Computed values

Crystal & Symmetry & System & Method & Remark & Result \\
\hline
baddeleyite-type HfO$_2$ & - & Sn-vacancy pair (Sn$_{\mathrm{Hf}}$–Va$_{\mathrm{O}}$), on O bonded to 3 Hf at 2.08 Å on average, magnetization 1 μB per cell at charge +1 and 0 μB per cell at charge 0 & DD-r2SCAN & one charge is never the lowest (negative U); the host also self-traps holes; such values missed their lab check & vertical emission energy for radiative capture of a hole by the defect in charge state 0 1.85 eV; vertical excitation energy from the VBM to the defect level, initial charge state +1 4.67 eV \\
diamond cubic Si & Fd-3m & interstitial C next to interstitial H, net spin 0 μB at charge +1 and 1 μB at charge 0 & HSE06 & such energies were too low in their lab check & vertical emission energy for radiative electron capture at charge state +1 0.47 eV; Franck-Condon photoionization energy for electron release from charge 0 0.75 eV; vertical emission energy for radiative capture of a hole by the defect in charge state 0 0.39 eV; vertical excitation energy from the VBM to the defect level, initial charge state +1 0.67 eV \\